Compound, Space group, Case, Functional, Remark, Result
LaAgO3, Pbcm, electrons, r2SCAN+SOC, "The undoped crystal's own electrons and holes change the coefficient by 10 μV/K or more up to 10¹⁸ per cm³ at 900 K, and the second set's often at heavier doping and lower temperature too. Those values hang on the gap, and on giving electrons and holes the same relaxation time. r2SCAN usually makes a gap too narrow. HSE06 gives these bands a gap of 2.71 eV", thermopower S with 1e+18 carriers/cm³ at 300 K -713 μV K⁻¹; thermopower S with 1e+19 carriers/cm³ at 300 K -515 μV K⁻¹; thermopower S with 1e+20 carriers/cm³ at 300 K -318 μV K⁻¹; thermopower S with 1e+21 carriers/cm³ at 300 K -134 μV K⁻¹
Sc2OSe2, No. 12, p-type carriers, r2SCAN+SOC, -, thermopower S with 1e+18 carriers/cm³ at 300 K 458 μV K⁻¹; thermopower S with 1e+19 carriers/cm³ at 300 K 266 μV K⁻¹; thermopower S with 1e+20 carriers/cm³ at 300 K 115 μV K⁻¹; thermopower S with 1e+21 carriers/cm³ at 300 K 56 μV K⁻¹
Ca3Sn2O7, Cmcm, electrons, HSE06+SOC, -, thermopower S with 1e+18 carriers/cm³ at 300 K -382 μV K⁻¹; thermopower S with 1e+19 carriers/cm³ at 300 K -194 μV K⁻¹; thermopower S with 1e+20 carriers/cm³ at 300 K -59 μV K⁻¹
LaBS3, Pna21, electrons, r2SCAN+SOC, -, thermopower S with 1e+18 carriers/cm³ at 300 K -721 μV K⁻¹; thermopower S with 1e+19 carriers/cm³ at 300 K -522 μV K⁻¹; thermopower S with 1e+20 carriers/cm³ at 300 K -326 μV K⁻¹; thermopower S with 1e+21 carriers/cm³ at 300 K -135 μV K⁻¹
ordered ZnTe0.5Se0.5, No. 122, p-type carriers, r2SCAN+SOC, -, thermopower S with 1e+18 carriers/cm³ at 300 K 461 μV K⁻¹; thermopower S with 1e+19 carriers/cm³ at 300 K 274 μV K⁻¹; thermopower S with 1e+20 carriers/cm³ at 300 K 120 μV K⁻¹; thermopower S with 1e+21 carriers/cm³ at 300 K 37 μV K⁻¹
Ca4(CN2)N2, No. 62, p-type carriers, HSE06+SOC, -, thermopower S with 1e+18 carriers/cm³ at 300 K 704 μV K⁻¹; thermopower S with 1e+19 carriers/cm³ at 300 K 506 μV K⁻¹; thermopower S with 1e+20 carriers/cm³ at 300 K 307 μV K⁻¹; thermopower S with 1e+21 carriers/cm³ at 300 K 112 μV K⁻¹
NaNdSe2, No. 166, mobile electrons, DFT-HSE06, -, thermopower S with 1e+18 carriers/cm³ at 300 K -514 μV K⁻¹; thermopower S with 1e+19 carriers/cm³ at 300 K -317 μV K⁻¹; thermopower S with 1e+20 carriers/cm³ at 300 K -139 μV K⁻¹; thermopower S with 1e+21 carriers/cm³ at 300 K -37 μV K⁻¹
Mg2CdO3, No. 9, mobile electrons, HSE06+SOC, -, thermopower S with 1e+18 carriers/cm³ at 300 K -352 μV K⁻¹; thermopower S with 1e+19 carriers/cm³ at 300 K -167 μV K⁻¹; thermopower S with 1e+20 carriers/cm³ at 300 K -47 μV K⁻¹